Simulation summary

| Formula | Case | Functional | Remark | Classical capture barrier from the configuration-coordinate curves (electron capture at charge 0) [eV] | Marcus capture barrier (electron capture at charge 0) [eV] |
|---|---|---|---|---|---|
| baddeleyite-type hafnia | Hf-site Sn next to interstitial H, overall spin moment 1 μB when the defect charge is 0, 0 μB when it is -1, metastable arrangement when it is -1 | HSE | one charge is never the lowest (negative U); such barriers missed their lab check, and real ones can be far lower | 0.08 | 0.06 |